Simulation summary

isolated Y atom on substrate-free single-layer h-BN with a 21.8° misorientation tilt boundary of pentagons and heptagons having homonuclear N-N bonds, transition-state structure for through-plane migration across the sheet | r²SCAN+rVV10 (remark: the highest hop lies on one face, not in the crossing) | sheet distortion energy (E_dist): 1.21 eV
single Re atom on suspended single-layer 1T-SnS2 with one V_S in the top face, transition-state structure for through-plane migration across the sheet | r²SCAN+rVV10 | sheet distortion energy (E_dist): 1.78 eV